Simulation summary

PbMn15O16 (space group No. 121); r2SCAN+U; volume: 13.6 Å³/atom